First-principles data

formula & case & method & remark & defect-induced thermal resistivity at 300 K [m K/kW] \\
\hline
β-Si3N4 & Be replacing Si (Be_Si), charge -2, no free-carrier scattering, 1e20 defects/cm³, averaged over directions & HSE06 (partly with r2SCAN force constants) + T-matrix and Boltzmann transport & the same calculation in r2SCAN missed its lab check on dopants that give free carriers; the defect's scattering is probably a little low; the change in the bonds probably reaches beyond the atoms calculated; this method makes the pure crystal's conductivity far too high & 1.4 \\